polar orthorhombic (Pca21) HfO2 with Dy on 6.25% of the cation sites and compensating vacancies on 1.56% of the O sites, stress-free, one quasi-random Hf30Dy2O63 cell, uniform polarization reversal with the polar and spacer layers swapping roles by r2SCAN+rVV10 (remark: not checked against measurements) => total energy change on polarization reversal with the dopant configuration frozen 16.8 meV per formula unit, half of the polarisation reversal 2P_s along the c-axis 49.5 μC/cm2
HfO2/N-incorporated SiO2 on (001) silicon, Si atom (bonded to 1 H at 1.48 Å, 1 O at 1.66 Å and 2 Si at 2.35 to 2.36 Å; 0.4 Å into the Si from the Si/SiO2 interface at the channel's upper face) in a stack by PBEsol ΔSCF on HSE06 geometries (remark: atoms' shifts narrowly missed their lab check; one small model of the interface; the frozen core made Si's shifts 12% too large in test molecules) => Si 2p BE shift (reference: mean Si⁰ peak position inside the Si layer) 0.96 eV, initial-state contribution to the Si 2p core-level shift relative to the mean line inside the Si 0.36 eV, final-state screening component of the Si 2p XPS shift from the mean line in the bulk-like region of the Si 0.60 eV
Ba2Nb5O9 [P4/mmm], r2SCAN structure by r2SCAN + SOC + Boltzmann transport with a constant relaxation time (remark: the same calculation in r2SCAN missed its lab check on Hall coefficients for a constant mean free path; so anisotropic that a polycrystal's value can lie far from the mean) => ordinary Hall coefficient R_0 at 295 K in a weak field parallel to a (negative for electron-like carriers) -6.66 ×10⁻¹⁰ m³/C, 295 K low-field ordinary Hall coefficient (B along c, electrons negative, holes positive) -3.25 ×10⁻¹⁰ m³/C, direction-averaged ordinary low-field Hall coefficient R_H at 295 K (negative for electrons) -5.52 ×10⁻¹⁰ m³/C
Mo(CO)(NO)(ads) → Mo(NO)(ads) + CO(ads) on Mo(321) by harmonic transition-state theory on optB88-vdW//rev-vdW-DF2 (remark: the same calculation in rev-vdW-DF2 missed its lab check on barriers; a ligand is bound by another atom than usual; a lower path, on which other bonds change too, may exist) => log10 of the site-normalized backward rate constant in s⁻¹ at unit coverages, 300 °C 8.6
non-crystalline Al2O3 with 7.2 surface OH groups per square nanometer, reaction CoCp(CO)2 → Co(C5H5)(CO)* + CO (CoCp(CO)2 = dicarbonyl(cyclopentadienyl)cobalt), 1.11 nm² cell by optB88-vdW//r2SCAN+rVV10 (remark: r2SCAN+rVV10 missed its lab check on barriers; one patch of a glass that a learned potential made; the slab has a lower form) => E_TS relative to the separated reactants 0.61 eV
a Si vacancy near the interface of SiO2 on Si(001) (model 3), 8.8 Å into the Si from interface 2, at a site bonded to 4 Si, Fermi level at the VBM of Si, against Si by HSE06 hybrid DFT (remark: one site in one model; a nearby site is lower; a lower state of another sort isn't counted; the defect moves or rebonds away from this site; the carrier is trapped on other atoms nearby; not checked against measurements) => defect formation energy in charge state -2 5.72 eV
vacant O site in amorphous In–Ga–Zn oxide (In:Ga:Zn = 3:2:1), mean over sites, Fermi level at the conduction band minimum, against ½O2 by HSE06 hybrid DFT (remark: a learned potential made the glass; not checked against measurements; some of its traps are shallow in r2SCAN, and may ionise in a larger cell) => formation energy in charge state 0 3.54 eV
amorphous InGaZnO_x (In/Ga/Zn molar ratio 1/4/1), Ga atom (neighbours O at 1.82, 1.87 and 1.94 Å; H at 1.56 Å; nearest metal Zn at 3.02 Å; 1.56 Å from the defect) at an O vacancy holding two H (charge +2; as one H on metal and a hydroxyl; the missing O was bonded to 3 Ga; nearest metals Ga at 1.8 Å, Ga at 2.4 Å, Ga at 2.8 Å, Ga at 2.9 Å and Ga at 3.1 Å) by LAK ΔSCF on r2SCAN geometries (remark: not checked against measurements; a learned potential made the glass; without the cell's charged background, about 0.2 eV higher per unit of positive charge) => Ga 2p core-level binding energy shift relative to the Ga average in the defect-free film 0.00 eV
MgAl2O4 spinel [Fd-3m], As_O by G0W0 from r2SCAN + r2SCAN relaxation energies (remark: the host's gap may be too narrow; not converged with the cell's size; not checked against measurements) => (-1/0) thermodynamic transition level above the valence band edge 5.12 eV
amorphous-phase InGaZnO4, O atom (of a hydroxyl; neighbours Ga at 1.90 Å (which has 4 O), In at 2.25 Å (6 O); H at 0.988 Å; 0.99 Å from the defect) at interstitial H (charge -1; as a hydroxyl; nearest metals Ga at 2.4 Å, In at 2.6 Å, Ga at 2.7 Å, Zn at 2.8 Å and In at 3.3 Å) by LAK ΔSCF on r2SCAN geometries (remark: a learned potential made the glass; it may ionize in a larger cell; metals trap two of the electrons, and in HSE06 such forms are almost never as stable as charge +1; without the cell's charged background, about 0.2 eV higher per unit of positive charge) => O 1s core-level binding energy shift relative to the O average in the defect-free film 1.52 eV
a free-standing (110) film of 8 cation layers cut from polar orthorhombic (Pca21) ZrO2, polar axis c, with 3 H2O taken up on each face per 37 Å² cell by r2SCAN on r2SCAN+rVV10 geometries (remark: not checked against measurements) => excess energy over the bulk monoclinic (P21/c) polymorph and free H2O molecules at 0 K -56.3 meV per cation, energy of the parent bulk crystal relative to the bulk monoclinic (P21/c) phase 50.0 meV per cation
Si-terminated ZrSi2(021) with one Zr atom 4.3 Å below the surface replaced by Ge, axes c < a < b by r2SCAN+rVV10 on rescaled rev-vdW-DF2 geometries (remark: the same calculation in rev-vdW-DF2 missed its lab check on pure metals; reference state: metastable, as a structure with a displaced host atom lies lower) => energy of the impurity at this site relative to the same kind of site 4.6 Å deep (negative means more stable here) 0.13 eV
otherwise clean Si(001)-2×1, strained by −1.5% in its plane, reaction H* + H* → H2(g) (recombinative desorption) at the two atoms of one dimer (Si-H and Si-H), 2.29 nm² cell by r2SCAN+rVV10 => change in activation barrier due to zero-point energy -0.10 eV, change in zero-point energy on reaction to the separated products -0.16 eV
amorphous Ga2O3, O atom (bonded to 3 Ga; 3.91 Å from the defect) at an O vacancy (charge 0; the missing O was bonded to 3 Ga; nearest metals Ga at 1.3 Å, Ga at 1.7 Å, Ga at 2.4 Å, Ga at 3.3 Å and Ga at 3.7 Å) by HSE06 on r2SCAN geometries (remark: such values missed their lab check; a learned potential made the glass) => ¹⁷O quadrupole coupling constant (C_Q) 7.25 MHz
w-AlN, Cl_N, charge +2 by HSE06 hybrid DFT => smallest eigenvalue of the on-site force-constant matrix of Cl 9.8 eV/Å², Cl self-force constant in the principal direction of intermediate stiffness 11.6 eV/Å², on-site IFC of Cl (stiffest axis) 11.6 eV/Å²
SeI + H⁺ + 2e⁻ channel in the electron ionization of gas-phase SeHI by PBE0-D3(BJ)//ωB97X-D3(BJ) (remark: not checked against measurements) => thermochemical threshold E_th(0 K) 16.48 eV
alpha-quartz SiO2, nearest-neighbor F_i–H_i pair, charge -1, spin 1/2, about C1 symmetry, nucleus: O with 2 Si at 1.60 to 1.70 Å, 2.29 Å from the atom with the most spin by DD-PBE0 on HSE06 geometries (remark: this charge is never the stable one) => a_iso(¹⁷O) -32.7 MHz, anisotropic ¹⁷O hyperfine coupling constant b (A∥ = a + 2b) -8.10 MHz, ¹⁷O quadrupole coupling constant -5.08 MHz, spin density integrated over the atom's Voronoi cell 0.043 electrons
titanium-doped Hf0.5Zr0.5O2, antipolar orthorhombic phase (Pbca), dopant concentration 6.25% of cation sites, clamped to the polar phase's (111) plane at +1% biaxial strain, in its own lowest orientation, one quasi-random Hf15Zr15Ti2O64 cell by r2SCAN+rVV10 (remark: not checked against measurements) => shortest edge length of the pseudo-cubic unit cell 5.022 Å, length of the middle pseudocubic axis 5.072 Å, longest pseudocubic lattice parameter 5.252 Å
reaction Ru(CH2CHCHCH2)(PhEt)* + O* → Ru(CH2CHCHCH)(PhEt)* + OH* on Ru(10-15), PhEt: ethylbenzene by rev-vdW-DF2 (remark: this method missed its lab check; a lower path, on which other bonds change too, may exist; a much lower path may exist; further bonds break past the saddle) => ΔE‡ from the separately adsorbed reactants 2.11 eV
wurtzite Zn0.67Mg0.33O with Na on 4.17% of the cation sites and compensating vacancies on 2.08% of the O sites, stress-free, one quasi-random Zn30Mg16Na2O47 cell, uniform polarization reversal through the layered hexagonal structure by HSE06 on r2SCAN+rVV10 geometries => computed energy band gap (at the transition state) 3.11 eV
Co→Rh substitution (Co in place of Rh) at the Σ3 (111)[1-10] symmetric tilt GB in CsCl-structure RhAl, substituting on the most open Rh site, one solute atom per 0.61 nm² by r2SCAN meta-GGA (remark: not checked against measurements) => segregation energy relative to a substitutional site in bulk RhAl (negative = favorable segregation) 0.51 eV
non-crystalline TiO2 with 4.1 surface OH groups per square nanometer, bis(ethylcyclopentadienyl)ruthenium adsorbed on a full inhibitor layer of acetic acid (bound by AcOH + OH* → C2H3O2* + H2O; 4.1 per nm²), less one molecule per cell,, 1.46 nm² cell by r2SCAN+rVV10 (remark: one patch of a glass that a learned potential made) => closest approach of the molecule's Ru to any surface H atom 2.69 Å, vertical distance of the precursor's Ru above the undisturbed layer's highest heavy atom 1.7 Å, Q_Bader(adsorbate) 0.06 e
Ca-substituted m-phase Hf0.5Zr0.5O2 (P21/c) with a Ca cation fraction of 3.12% and a compensating O-vacancy fraction of 1.56%, clamped to the polar phase's (111) plane at +2% biaxial strain, in its own lowest orientation, one quasi-random Zr16Hf15CaO63 cell by r2SCAN+rVV10 => mean Born dynamical charge of Ca 2.58 e, mean Born dynamical charge of Hf 5.17 e, mean Born dynamical charge of Zr 5.24 e, mean Born dynamical charge of O -2.60 e
O2 adsorbed on fluorinated monoclinic HfO2(001), with 7.6 bridging F per nm², coverage 0.95 per nm², intact by r2SCAN+rVV10 (remark: one of several forms of this termination; the surface is metastable, as it has a lower form) => surface distortion energy 0.02 eV, ΔE_def of the adsorbate 0.00 eV, interaction energy between the deformed adsorbate and the deformed surface -0.31 eV, nonlocal correlation contribution to the adsorption energy (dispersion) -0.14 eV, change in zero-point energy upon adsorption 0.03 eV, top harmonic vibrational wavenumber of the adsorbate 1617 cm-1
a parallel bilayer of HfS2 on GaS in AbbA CaB stacking, sites lettered from the bottom, anions in capitals, strained to a common lattice by optB86b-vdW (remark: not checked against measurements; sensitive to the choice of valence shells) => total energy with respect to AbbA BcA stacking 11.35 meV per unit cell, interlayer distance between facing atomic planes 3.100 Å
gas-phase reaction Al(CH3)2Cp → Al(CH2)Cp + CH4 by transition-state theory on ωB97M(2)//PBE0-D3(BJ) with Lindemann falloff (remark: the same calculation in ωB97M-V missed its lab check on main-group rates) => log₁₀ of the unimolecular rate constant k_uni (s⁻¹) at 300 °C in 100 Pa of N2 -15.9
HfO2 (polar orthorhombic Pca2₁) doped with Sm on 6.25% of the cation sublattice and charge-balanced by vacancies on 1.56% of O sites, stress-free, one quasi-random Hf30Sm2O63 cell by r2SCAN+rVV10 => tr(ε^S)/3 (static, relative) 21.4, ε_aa(0) at fixed strain, a being the long axis 19.0, b-axis static k value at fixed strain 22.7, ε_cc(0) at fixed strain, c being the polar axis 22.6
NiCp adsorbed on Al/Ni-terminated NiAl(110) precovered with 12.2 Al per nm², 1.64 nm² cell by optB88-vdW//rev-vdW-DF2 (remark: the same calculation in rev-vdW-DF2 missed its lab check on clean surfaces; the clean surface's cell may differ in width; it binds differently on the clean surface) => E_ads − E_ads(clean surface), positive if weaker -0.81 eV
Ir(111), with a quarter layer of O in fcc hollows (2×2), F atom (bonded to Si; one of 2 alike) of intact adsorbed SiF2, coverage 0.98 per nm² by RPBE ΔSCF on r2SCAN+rVV10 geometries (remark: its lab check passed, but had no case like this; a bond of the surface opens) => F 1s binding energy (referenced to the Fermi level, calibrated to one measured line) 684.79 eV
amorphous InGaZnO_x (In/Ga/Zn molar ratio 1/1/2), Ga atom (bonded to 4 O at 1.84 to 1.88 Å), defect-free, quenched sample 6 by HSE06 on r2SCAN geometries (remark: such values missed their lab check; a learned potential made the glass; the sign means little, as η is near 1) => ⁷¹Ga quadrupole coupling C_Q (eQV_zz/h) -11.1 MHz
ZrGeSb [P4/nmm], r2SCAN structure by HSE06 hybrid DFT => average Fermi velocity 8.49 ×10⁵ m/s
(0001) surface of β-Si3N4 covered by 6.0 NH2 and 6.0 NH per nm², reaction N-H* + N-SiH(NMe2)2* → (N)2SiH(NMe2)* + HNMe2 (later ligand exchange; following N-H* + SiH(NMe2)3 → N-SiH(NMe2)2* + HNMe2; the grafted Si is bonded to one NH of the surface), 1.50 nm² cell by rev-vdW-DF2//r2SCAN+rVV10 (remark: r2SCAN+rVV10 missed its lab check on barriers; a lower path may exist; may be largely strain) => energy barrier 2.32 eV, reverse barrier relative to an intermediate state 1.34 eV, overall energy barrier including desorption (largest rise from any state to a later one) 2.32 eV